LaFe2P2 (I4/mmm), -1.6% (001) biaxial strain | MACE-MPA-0 (machine-learned potential) | E_strain 5.451 meV per atom | mean in-plane normal stress in the tension-positive convention -3.412 GPa
NaMgAs (P4/nmm), -1.2% biaxial strain in the (001) plane | SevenNet-0+D3(BJ) (machine-learned potential) | E_strain 1.221 meV per atom | mean in-plane normal stress in the tension-positive convention -0.755 GPa
TlGaSSe (P-6m2), +2% uniaxial strain along [1-100], other dimensions held | PBE+D3(BJ) | E_strain 2.093 meV per atom | longitudinal stress in uniaxial tension (+) or compression (−) 1.389 GPa
HfGe4SiN8 (R3m), +1.6% (10-10) biaxial strain, out-of-plane dimension fixed | r²SCAN | E_strain 8.698 meV per atom | mean in-plane normal stress in the tension-positive convention 8.698 GPa
Ga2PAs (Cm), -3% (100) biaxial strain | GFN1-xTB (tight binding) | E_strain 17.21 meV per atom | mean in-plane normal stress in the tension-positive convention -4.064 GPa
HfZr2TiO8 (I-4), +1.5% (110) biaxial strain, out-of-plane dimension fixed | SevenNet-l3i5 (machine-learned potential) | E_strain 4.552 meV per atom | mean in-plane normal stress in the tension-positive convention 3.983 GPa
cubic Laves phase yttrium dialuminide, +1% (001) biaxial strain | PET-OMAD-S (machine-learned potential) | E_strain 2.060 meV per atom | mean in-plane normal stress in the tension-positive convention 1.662 GPa
V5B2Si T2 phase, uniaxial strain ε = +1% along [110] | PET-OMAD-S (machine-learned potential) | E_strain 1.266 meV per atom | longitudinal stress in uniaxial tension (+) or compression (−) 3.694 GPa
MnP-type nickel monosilicide, +1.6% (001) biaxial strain | PET-OMat-S (machine-learned potential) | E_strain 4.411 meV per atom | mean in-plane normal stress in the tension-positive convention 3.576 GPa
3C-gallium phosphide, -1% (110) biaxial strain | PET-OMAD-S (machine-learned potential) | E_strain 2.039 meV per atom | mean in-plane normal stress in the tension-positive convention -1.656 GPa
AlSn (P-6m2), uniaxial strain ε = -1.5% along [0001] | LDA (remark: doubtful) | E_strain 2.412 meV per atom
NbTiN2 (P4/mmm), +1% (100) biaxial strain | MACE-MPA-0 (machine-learned potential) | E_strain 2.633 meV per atom | mean in-plane normal stress in the tension-positive convention 4.032 GPa
CuZnO2 (P-4m2), +3% (001) biaxial strain, out-of-plane dimension fixed | PET-OMat-S (machine-learned potential) | E_strain 17.09 meV per atom | mean in-plane normal stress in the tension-positive convention 7.125 GPa
InScN2 (P-4m2), +0.5% (001) biaxial strain | PBEsol | E_strain 0.233 meV per atom | mean in-plane normal stress in the tension-positive convention 0.620 GPa
Sr2RuNbO6 (I4/m), -0.5% (001) biaxial strain | MACE-MPA-0 (machine-learned potential) | E_strain 0.427 meV per atom | mean in-plane normal stress in the tension-positive convention -1.071 GPa
Hf4ZrSe10 (P-3m1), +2.4% (0001) biaxial strain, out-of-plane dimension fixed | MACE-MPA-0+D3(BJ) (machine-learned potential) | E_strain 10.34 meV per atom | mean in-plane normal stress in the tension-positive convention 2.743 GPa
Cu2S (Pn-3m), +3% biaxial strain in the (001) plane | PBEsol | E_strain 1.069 meV per atom | mean in-plane normal stress in the tension-positive convention 0.347 GPa
Mo2SSe3, freestanding sheet, both in-plane lattice constants changed by +0.8% | PET-MAD-S 1.6 (machine-learned potential) | E_strain 1.609 meV per atom | mean in-plane stress (σxx + σyy)/2 (negative in compression) 1.000 N/m
Hf6TaNbC8 (C2/m), -3% (001) biaxial strain | r²SCAN (remark: doubtful) | E_strain 44.09 meV per atom
GaAlBi2 (P-4m2), uniaxial strain ε = -2% along [001] | PET-OMat-S+D3(BJ) (machine-learned potential) | E_strain 1.441 meV per atom | longitudinal stress in uniaxial tension (+) or compression (−) -0.729 GPa
TiWRu2 (P4/mmm), +3% (001) biaxial strain, out-of-plane dimension fixed | PET-OMAD-S (machine-learned potential) | E_strain 42.61 meV per atom | mean in-plane normal stress in the tension-positive convention 14.91 GPa
GeC3Si6 (Cm), +2% (001) biaxial strain, out-of-plane dimension fixed | PBEsol (remark: doubtful) | E_strain 9.740 meV per atom
PtPdNi2Ge4 (Pm), uniaxial strain ε = -1.5% along [010] | PET-OMat-S (machine-learned potential) | E_strain 0.710 meV per atom | longitudinal stress in uniaxial tension (+) or compression (−) -0.955 GPa
SnGeSSe, freestanding sheet, both in-plane lattice constants changed by +1% | PBEsol | E_strain 1.399 meV per atom | mean in-plane stress (σxx + σyy)/2 (negative in compression) 0.568 N/m